Computed values

We ran r2SCAN+rVV10 on a BiSe2(11-21) slab [#164] and found that its specific surface energy is 0.2 J/m^2.
We ran r²SCAN on Ti2ZnSb3 [#137] and found that its compression modulus is 95 GPa.
When La2Pd2O5 [#84] is calculated with HSE06, the theoretical min. direct gap is 2.96 eV.
We ran r2SCAN+D4 on the (100) surface of TbGeSe3 [P21/c] and found that its specific surface energy is 0.2 J/m^2.
When BaPtSn2 [#63] is calculated with r²SCAN, the compression modulus is 59 GPa.
When KBa31Ti7VN32 [#1] is calculated with r2SCANh, the theoretical band-gap energy is 1.7 eV.
When InAl2P3 [Cc] is calculated with r²SCAN, the volume per atom is 22 Å³ per atom.
When CaAl2S4 [#164] is calculated with r2SCAN+rVV10, the elastic shear modulus is 23 GPa and the modulus of elasticity in tension is 57 GPa.
When a neutral missing Bi atom (v(Bi)) in Bi5As11O23 [#1] (Bi-rich growth conditions) is calculated with r2SCAN+rVV10, the energy of formation is 1.7 eV.
When a TiPt5Al(111) slab [#123] is calculated with r²SCAN, the specific surface energy is 2.1 J/m^2.
When BiBO3 [#14] is calculated with DD-r2SCANH with spin-orbit coupling, the energy by which the lowest direct gap exceeds the band gap with the DD-r2SCANH functional is 0.21 eV.
When Pb2TeO6 [#149] is calculated with r²SCAN, the compression modulus is 93 GPa.
We ran HSE06 on Pb15PdS32 [I4] and found that its density is 6.11 g/cm3 and its energy above the lowest-energy combination of other phases is 68 meV/atom.
We ran r²SCAN on KPd2 [#194] and found that its net magnetization is 0.0 μB/atom.
When hexagonal MoTe2 is calculated with r2SCAN+rVV10, the net magnetization is 0.0 μB/atom.
When Ti5N6 [P3] is calculated with revTPSS, the density is 4.81 g/cm3 and the DOS at the Fermi level is 0.26 per eV per atom.